DFT results

We ran TPSS on Ag1 Zn1 (space group P4/mmm) (+1.5% shear strain between [110] and [001]) and found that its DOS within ~0.2 eV of E$_F$ is 0.243 states/eV per atom, its average v$_F$ is 14.32 10⁵ m/s, its energy relative to the unstrained structure is 0.766 meV atom⁻¹ and its stress in shear is 0.981 GPa.
We ran WC on Cu1 In2 Sn1 (space group P4/mmm) and found that its DOS within ~0.2 eV of E$_F$ is 0.440 states/eV per atom and its average v$_F$ is 8.015 10⁵ m/s.